First-principles data

Task: estimate the transition-state theory on HSE06-D3(BJ)//r2SCAN+rVV10 result for the reaction SnCl2(g) + H* → SnHCl2* (insertion in a surface bond) at a surface Ge atom on H-covered Ge(001)-2×1 (2.56 nm² cell) (remark: not checked against measurements; a lower path may exist).
Answer: log10 r (r in s⁻¹ per free site), from the gas phase at 1 Torr and 300 °C -3.8, log10 r (r in s⁻¹ per free site), from the gas phase at 1 Torr and 400 °C -3.0, log10 r (r in s⁻¹ per free site), from the gas phase at 1 Torr and 500 °C -2.3, log₁₀ of the first-order rate constant for reaction from the adsorbed state, in s⁻¹, at 300 °C 0.2, log₁₀ of the first-order rate constant for reaction from the adsorbed state, in s⁻¹, at 400 °C 2.1 and log₁₀ of the first-order rate constant for reaction from the adsorbed state, in s⁻¹, at 500 °C 3.5

Q: What does transition-state theory on r2SCAN+rVV10 give for the etch step (*O)3SiF + HCl(g) → (*O)2SiClF + *OH (HCl breaking the Si-O back bond) on α-SiO$_2$ (quartz) (10$\bar{1}$0) with 7.6 vicinal Si–OH per nm² (periodic slab with a lateral area of 1.31 nm²) (remark: this method missed its lab check on barriers)?
A: The log₁₀ of the barrier-crossing rate (s⁻¹ per free site) from the gas phase at 25 °C and 1 Torr is -24.8, the log₁₀ of the barrier-crossing rate (s⁻¹ per free site) from the gas phase at 250 °C and 1 Torr is -13.3, the log₁₀ of the barrier-crossing rate (s⁻¹ per free site) from the gas phase at 600 °C and 1 Torr is -7.2, the base-10 logarithm of the first-order rate constant in s⁻¹ for reaction of the adsorbed reactant at 25 °C is -23.1, the base-10 logarithm of the first-order rate constant in s⁻¹ for reaction of the adsorbed reactant at 250 °C is -8.2 and the base-10 logarithm of the first-order rate constant in s⁻¹ for reaction of the adsorbed reactant at 600 °C is -0.2.

Q: What does transition-state theory on RPBE//r2SCAN+rVV10 give for the reaction O-Zr(OtBu)3* + H2O → O-Zr(OH)(OtBu)2* + tBuOH (co-reactant's ligand exchange; following O-H* + Zr(OtBu)4 → O-Zr(OtBu)3* + tBuOH; the grafted Zr is bonded to two O of the surface) on hydroxylated m-ZrO$_2$($\bar{1}$11) surface with 4.5 nm⁻² of bridging OH (periodic cell with a 1.33 nm² cross section) (remark: r2SCAN+rVV10 missed its lab check on barriers; a higher saddle may lie on the way; the barrier may be largely the molecule's release from another site)?
A: The log10 of the barrier-crossing rate in s⁻¹ per vacant site from the gas phase at 200 °C and 1 Torr is -1.5, the log10 of the barrier-crossing rate in s⁻¹ per vacant site from the gas phase at 300 °C and 1 Torr is -1.0, the log10 of the barrier-crossing rate in s⁻¹ per vacant site from the gas phase at 400 °C and 1 Torr is -0.5, the log10 of the first-order rate constant in s⁻¹ for barrier crossing from the adsorbed state at 100 °C is 3.4, the log10 of the first-order rate constant in s⁻¹ for barrier crossing from the adsorbed state at 200 °C is 5.4 and the log10 of the first-order rate constant in s⁻¹ for barrier crossing from the adsorbed state at 300 °C is 6.7.

Task: estimate the transition-state theory on rev-vdW-DF2//r2SCAN+rVV10 result for the reaction Si-H* + TaF5 → Si-TaF4* + HF (ligand exchange on a hydrogen-ended surface) on Si(100)-(2×1), with one H on each dimer atom (1.18 nm² cell) (remark: not checked against measurements).
Answer: log10 of the barrier-crossing rate in s⁻¹ per vacant site from the gas phase at 100 °C and 1 Torr -13.7, log10 of the barrier-crossing rate in s⁻¹ per vacant site from the gas phase at 200 °C and 1 Torr -10.5, log10 of the barrier-crossing rate in s⁻¹ per vacant site from the gas phase at 300 °C and 1 Torr -8.4, log10 of the barrier-crossing rate in s⁻¹ per vacant site from the gas phase at 400 °C and 1 Torr -6.9, log10 of the first-order rate constant in s⁻¹ for barrier crossing from the adsorbed state at 100 °C -8.1 and log10 of the first-order rate constant in s⁻¹ for barrier crossing from the adsorbed state at 200 °C -3.7